## PtSi in #12
vdW-DF3-opt2 results
electronic density of states near the Fermi level (within about 0.2 eV): 0.299 states/eV per atom
average vF: 10.62 10⁵ m/s

## Sb4Se3 in R-3m, +2% uniaxial strain along [1-100], other dimensions held
rVV10 results
elastic strain energy: 2.954 meV/atom
σ (uniaxial, tension positive): 1.557 GPa